wurtzite Al0.75Sc0.25N in which Si replaces 8.33% of the cations and C replaces 8.33% of the anions, no applied stress, one SQS realization with cell contents Al32Sc12Si4C4N44; DFT (r2SCAN) (remark: the same calculation in r2SCAN+rVV10 missed its lab check); ion-clamped dielectric constant perpendicular to c: 5.02; ε_zz^∞ (z ∥ c): 5.26
wurtzite AlN with Zn on 2.08% of the cation sites and O on 2.08% of the anion sites, stress-free, one quasi-random Al47ZnN47O cell; DFT (r2SCAN) (remark: the same calculation in r2SCAN+rVV10 missed its lab check); ion-clamped dielectric constant perpendicular to c: 4.17; ε_zz^∞ (z ∥ c): 4.37
wurtzite AlN alloyed with Be and Zr at 4.17% and 4.17% of the cation sites, respectively, no applied stress, one SQS realization with cell contents Al44Be2Zr2N48; DFT (LDA) (remark: the same calculation in r2SCAN+rVV10 missed its lab check); ion-clamped dielectric constant perpendicular to c: 4.67; ε_zz^∞ (z ∥ c): 4.92
wurtzite AlN alloyed with Sr and Zr at 8.33% and 8.33% of the cation sites, respectively, no applied stress, one SQS realization with cell contents Al40Sr4Zr4N48; hybrid DFT (HSE06) (remark: the same calculation in r2SCAN+rVV10 missed its lab check); ion-clamped dielectric constant perpendicular to c: 4.60; ε_zz^∞ (z ∥ c): 4.80